Task: estimate the r2SCAN+rVV10 result for a self-trapped electron in cinnabar-type HgSe (space group P3221) (remark: no self-trapped carrier was found).
Answer: trapping energy 0.00 eV

Task: estimate the r2SCAN+rVV10 result for a self-trapped hole in TlBiS2 (space group R-3m) (remark: no self-trapped carrier was found).
Answer: trapping energy 0.00 eV

Task: estimate the r2SCAN+rVV10 result for a self-localized electron in InGaS₃ (space group Cmc2₁) (remark: no self-trapped carrier was found).
Answer: trapping energy 0.00 eV

Q: What does r2SCAN+rVV10 give for a self-trapped hole in C16H13ClO2S (space group P-1)?
A: The trapping energy is 0.07 eV, the level energy relative to the VBM (E − E_VBM) is 0.22 eV and the structural distortion energy ΔE_dist is 0.15 eV.

Task: estimate the r2SCAN+rVV10 result for a self-trapped hole (STH) in MgCd₄Se₅ (space group I4̄) (remark: no self-trapped carrier was found).
Answer: trapping energy 0.00 eV

Task: estimate the r2SCAN result for a self-localized electron in zinc-blende beryllium selenide (remark: no self-trapped carrier was found).
Answer: trapping energy 0.00 eV

Task: estimate the r2SCAN result for a self-localized electron in SrMoN₃ (space group P1) (remark: no self-trapped carrier was found).
Answer: trapping energy 0.00 eV

Task: estimate the r2SCAN result for a self-localized electron in Zn₄Se₃S (space group P4̄3m) (remark: no self-trapped carrier was found).
Answer: trapping energy 0.00 eV

Task: estimate the r2SCAN+rVV10 result for a self-trapped electron in LaGaTe2 (space group P21/m) (remark: no self-trapped carrier was found).
Answer: trapping energy 0.00 eV

Q: What does r2SCAN give for a self-localized electron in rubidium molybdenyl iodate (RbMoO₃(IO₃)) (space group Pna2₁)?
A: The trapping energy is 0.61 eV, the energy level below the conduction band minimum is 1.34 eV, the structural distortion energy ΔE_dist is 0.73 eV and the barrier height for site-to-site hopping is 0.06 eV.

Task: estimate the r2SCAN result for a self-localized electron in Ba₃MgSb₂O₉ (space group P6₃/mmc).
Answer: trapping energy 0.42 eV, energy level below the conduction band minimum 2.11 eV and structural distortion energy ΔE_dist 1.69 eV

Q: What does r2SCAN give for a self-trapped hole in In6S7 (space group P21/m) (remark: no self-trapped carrier was found)?
A: The trapping energy is 0.00 eV.

Task: estimate the r2SCAN result for a self-trapped hole (STH) in Sr₂(NO₃)(OH)₃ (space group P6̄2m).
Answer: trapping energy 0.91 eV, level energy relative to the VBM (E − E_VBM) 2.44 eV, structural distortion energy ΔE_dist 1.53 eV and barrier height for site-to-site hopping 0.10 eV

Task: estimate the r2SCAN result for a self-trapped hole (STH) in SrBe₂N₂ (space group I4/mcm).
Answer: trapping energy 0.11 eV, level energy relative to the VBM (E − E_VBM) 0.76 eV and structural distortion energy ΔE_dist 0.65 eV

Task: estimate the r2SCAN result for a self-localized electron in La₂ZnPdO₆ (space group P2₁/c).
Answer: trapping energy 0.21 eV, energy level below the conduction band minimum 0.84 eV and structural distortion energy ΔE_dist 0.63 eV

Q: What does r2SCAN give for a self-trapped electron in Li2Ti6O13 (space group C2/m)?
A: The trapping energy is 0.43 eV, the energy level below the conduction band minimum is 0.92 eV and the structural distortion energy ΔE_dist is 0.49 eV.